- Au<sub>4</sub>LaBa (#119), (100) slab, 4.2 Å film: DFT-PBEsol density of electronic states g(E) within roughly 0.2 eV on either side of the Fermi level 0.596 states/eV per atom
- Hf<sub>4</sub>Y<sub>2</sub>C<sub>3</sub>N<sub>3</sub> (#10): DFT-PBEsol mean atomic volume 12.7 Å3/atom
- caesium nitrite (#152), Ra atom occupying a Cs lattice site, 1 in 9: DFT-r2SCAN theoretical largest energy gap near the Fermi level 2.401 eV, theoretical gap between the highest occupied and lowest unoccupied levels 0.054 eV
- Hf<sub>3</sub>SiN (#63), (110) slab, 9.6 Å film: DFT-PBEsol surface energy per unit area 2.55 J/m2
- YMg<sub>4</sub>Ca<sub>5</sub> (#123), (101) slab, 3.8 Å film: DFT-r2SCAN density of electronic states g(E) within roughly 0.2 eV on either side of the Fermi level 1.024 states/eV per atom
- dipalladium silicide (#157): MS1 density of electronic states g(E) within roughly 0.4 eV on either side of the Fermi level 0.195 states/eV per atom
- Ti2Cr2CN3 (R-3m): HISS largest local spin magnetic moment μ<sub>spin</sub> 2.643 μ_B
- Zn<sub>2</sub>BeSSe<sub>2</sub> (#44), (100) slab, 3.8 Å film: sX-LDA theoretical band gap 3.53 eV
- SnPbSSe (#6), neutral S vacancy (next to 1 Pb and 2 Sn), 32-atom cell, from the pure elements: DFT-HSE06 (remark: doubtful: it includes the strain energy of another functional's geometry) energy of formation 2.21 eV
- Pt<sub>2</sub>CoGe<sub>4</sub> (#12), (010) slab, 8.3 Å film: r2SCAN+rVV10 work function Φ 4.65 eV
- U<sub>2</sub>SbN<sub>2</sub> (#164), (11-20) slab, 3.8 Å film: DFT (LDA) (remark: doubtful: it includes the strain energy of another functional's geometry) surface energy per unit area 1.49 J/m2
- Ga<sub>3</sub>Pd<sub>2</sub>Ca<sub>3</sub>Ge (#189), (10-10) slab, 12.6 Å film: DFT-r2SCAN mean nearest-neighbour (NN) spacing 2.750 angstrom, geometric slab thickness excluding atomic radii 11.32 angstrom, minimum atomic pair distance r<sub>min</sub> 2.564 angstrom
- Li<sub>4</sub>S<sub>3</sub>OH<sub>4</sub> (#6): DFT-r2SCAN reciprocal of the direction-averaged inverse hole effective mass 0.948 mₑ
- Mg2GeSiN4 (Pmn21): r2SCAN+D3(BJ)-ATM mean atomic volume 11.0 Å3/atom
- Zr8N3O2 (C2/m), (110) surface, 16.5 Å film: DFT-HSE06 theoretical band gap 0.00 eV
- Be2H3BO5 (P1), sheet, 1 layer: r2SCAN+rVV10 (remark: doubtful) conduction band minimum below the vacuum level 0.57 eV
- Ca<sub>5</sub>SrO<sub>6</sub> (#12), (010) slab, 10.3 Å film: DFT-HSE06 theoretical min. direct gap 3.327 eV
- TiZr<sub>2</sub>HfSi<sub>8</sub> (#38), W atom occupying a Zr lattice site, 1 in 8: DFT-HSE06 density of electronic states g(E) within roughly 0.4 eV on either side of the Fermi level 0.259 states/eV per atom
- Y<sub>5</sub>S<sub>6</sub> (#12): r2SCAN-L density of electronic states g(E) within roughly 0.4 eV on either side of the Fermi level 0.366 states/eV per atom
- hexagonal-diamond germanium (#194): DFT-PBEsol R(589 nm) 47.42 %, index of refraction n for 589 nm light 5.027, imaginary refractive index (589 nm) 1.385, index of refraction n for 193 nm light 0.851, imaginary refractive index (193 nm) 2.482, onset energy of strong light absorption (abs. coeff. 10/μm) 1.522 eV; vs experimental value: Ge (Fd-3m): refractive index = 4 (rounded)
- ScZrSnC (P-6m2), (11-20) surface, 8.3 Å film: DFT (LDA) (remark: doubtful: it includes the strain energy of another functional's geometry) surface energy per unit area 2.09 J/m2
- Ta<sub>2</sub>Ge (#62), Al atom occupying a Ge lattice site, 1 in 8: DFT-PBEsol ΔE<sub>sub</sub> 0.61 eV
- SbSeO (#5), freestanding sheet, 2 layers: HLE17 VBM depth below vacuum 6.51 eV
- W<sub>2</sub>Ta<sub>5</sub>CN<sub>6</sub> (#156): DFT-r2SCAN density of electronic states g(E) within roughly 0.4 eV on either side of the Fermi level 0.286 states/eV per atom